Simulation summary

MoSeTe [Imm2], Imm2 order with 65% unlike pairs; PBE+D2 (remark: doubtful: it includes the strain energy of another functional's geometry); E$_f$ -0.44 eV/atom